{"formula": "amorphous InGaZnO4 (cooled at 3 K/ps)", "case": "metal atom (of those within 4 Å) whose 1s level changes most at interstitial H (charge +1)", "xc": "LAK ΔSCF on r2SCAN geometries", "remark": "not checked against measurements; a learned potential made the glass; without the cell's charged background, about 0.2 eV higher per unit of positive charge; most sites include a lasting rearrangement of the glass", "Zn 2p BE shift vs. the defect-free film's Zn mean (average of 6 Zn sites) [eV]": 0.17, "Zn 2p CLS (min. of 6 Zn sites, site BE minus average Zn BE in the defect-free film) [eV]": -0.20, "highest zinc 2p binding-energy shift among the 6 sites occupied by zinc, with that element's mean in the defect-free film taken as zero [eV]": 0.72}
{"formula": "wurtzite ZnO", "case": "defect pair of a Cu-on-Zn substitution and a F-on-O substitution, charge 0, atom: Zn with 3 O at 1.93 to 1.94 Å and 1 F at 2.08 Å, 2.1 Å from the defect", "xc": "HSE06 ΔSCF on r2SCAN geometries", "remark": "such values missed their lab check, which had only other elements", "Zn 2p XPS chemical shift relative to the defect-free host [eV]": 0.51}